Crystal & System & Theory & Remark & Result \\
\hline
amorphous SiO$_{2}$ surface with an OH density of 4.1 nm⁻² & reaction OH* + aniline → NHPh* + H2O, 1.45 nm² cell, gas at 10 Pa & transition-state theory on rev-vdW-DF2//r2SCAN+rVV10 & this method missed its lab check on sticking probabilities; one patch of a glass that a learned potential made; the slab has a lower form & common logarithm of the net per-site reaction rate in s⁻¹ at 150 °C, competition from other reactions ignored -9.1; common logarithm of the net per-site reaction rate in s⁻¹ at 250 °C, competition from other reactions ignored -7.6; common logarithm of the net per-site reaction rate in s⁻¹ at 350 °C, competition from other reactions ignored -6.6; common logarithm of the net per-site reaction rate in s⁻¹ at 450 °C, competition from other reactions ignored -5.8 \\
Ru(0001) (clean surface) & reaction Hf(MeCp)2Me(OMe) → C14H19HfO* + H* (by C-H scission; Hf(MeCp)2Me(OMe) = methoxo(methyl)bis(methylcyclopentadienyl)hafnium) at a full inhibitor layer of pyridine (bound by pyridine → pyridine*; 2.5 per nm²), less one molecule per cell,, 1.57 nm² cell, gas at 10 Pa & transition-state theory on rev-vdW-DF2//r2SCAN+rVV10 & not checked against measurements; an unconfirmed saddle; assumes that the H is carried off; with estimated vibrations & common logarithm of the net per-site reaction rate in s⁻¹ at 150 °C, competition from other reactions ignored 4.1; common logarithm of the net per-site reaction rate in s⁻¹ at 250 °C, competition from other reactions ignored 4.1; common logarithm of the net per-site reaction rate in s⁻¹ at 350 °C, competition from other reactions ignored 3.8 \\
amorphous Si$_{3}$N$_{4}$ functionalized with fluorine at 4.3 atoms/nm² and NH at 4.3 groups/nm² & reaction F* + aniline → NHPh* + HF, 1.16 nm² cell, gas at 10 Pa & transition-state theory on ωB97M-V//r2SCAN+rVV10 & r2SCAN+rVV10 missed its lab check on sticking probabilities; its edge-sharing tetrahedra may be unusually reactive; one patch of a glass that a learned potential made; the slab has a lower form; with estimated vibrations & common logarithm of the net per-site reaction rate in s⁻¹ at 150 °C, competition from other reactions ignored -9.2; common logarithm of the net per-site reaction rate in s⁻¹ at 250 °C, competition from other reactions ignored -7.7; common logarithm of the net per-site reaction rate in s⁻¹ at 350 °C, competition from other reactions ignored -6.7; common logarithm of the net per-site reaction rate in s⁻¹ at 450 °C, competition from other reactions ignored -5.9 \\
W(110) (clean surface) & reaction SiMe2(C2H4CF3)(NMe2) → SiC6H13NF3* + CH3* (SiMe2(C2H4CF3)(NMe2) = (dimethylamino)dimethyl(3,3,3-trifluoropropyl)silane), 1.13 nm² cell, gas at 10 Pa & transition-state theory on rev-vdW-DF2//r2SCAN+rVV10 & this method missed its lab check on sticking probabilities; with estimated vibrations & common logarithm of the net per-site reaction rate in s⁻¹ at 150 °C, competition from other reactions ignored 1.2; common logarithm of the net per-site reaction rate in s⁻¹ at 250 °C, competition from other reactions ignored 0.2; common logarithm of the net per-site reaction rate in s⁻¹ at 350 °C, competition from other reactions ignored -0.4; common logarithm of the net per-site reaction rate in s⁻¹ at 450 °C, competition from other reactions ignored -0.8 \\
amorphous HfO$_{2}$ surface with an OH density of 6.7 nm⁻² & reaction O-[C5H13O2Si]* + Ru(EtCp)2 → O-Ru(EtCp)* + [C5H13O2Si]EtCp* (Ru(EtCp)2 = bis(ethylcyclopentadienyl)ruthenium) at a full inhibitor layer of trimethoxy(propyl)silane (bound by Si(nPr)(OMe)3 + H* → SiC5H13O2* + CH4O; 2.5 per nm²), less one molecule per cell,, 1.19 nm² cell, gas at 10 Pa & transition-state theory on HSE06-D3(BJ)//r2SCAN+rVV10 & not checked against measurements; from a constrained structure, not a true saddle; one patch of a glass that a learned potential made; the final products' energy is unknown; with estimated vibrations & common logarithm of the net per-site reaction rate in s⁻¹ at 150 °C, competition from other reactions ignored -61.9; common logarithm of the net per-site reaction rate in s⁻¹ at 250 °C, competition from other reactions ignored -50.4; common logarithm of the net per-site reaction rate in s⁻¹ at 350 °C, competition from other reactions ignored -42.6 \\